First-principles data

compound, case, theory, remark, Si-F distance at the transition state (a bond that the reaction forms) [Å], N-H distance at the transition state (a bond that the reaction forms) [Å], O-H distance at the transition state (a bond that the reaction forms) [Å], fluorine–hydrogen separation in the transition state for the bond that breaks [Å], nitrogen–hydrogen separation in the transition state for the bond that breaks [Å], silicon–oxygen separation in the transition state for the bond that breaks [Å]
"bare α-quartz SiO2(0001), closed by siloxane bridges", "etch step (*O)4Si + HF(g) + NH3(g) → (*O)3SiF + *OH + NH3(g) (HF breaking the Si-O back bond, with NH3 as the proton's relay), 1.44 nm² cell", r²SCAN+rVV10, the saddle covers only part of the step, 2.11, 1.29, 2.42, 1.14, 1.02, 1.63